First-principles data

According to HSE06-D3(BJ)//r2SCAN+rVV10 with a CCSD(T) cluster correction, the etch step (*N)2(*NH)Si(OH) + H2O(g) → (*N)2Si(OH)2···*NH2 (H2O adding across the Si-N back bond (to *NH), with a neighbouring group of the surface as the proton's relay) on β-phase Si3N4 (0001) surface functionalized with NH2 at 6.0 groups/nm² and NH at 6.0 groups/nm² (1.50 nm² slab model) (remark: not checked against measurements) has a pre-reaction adsorption energy (negative = favorable) of -0.51 eV and a reaction energy from separated reactants to product of 1.10 eV.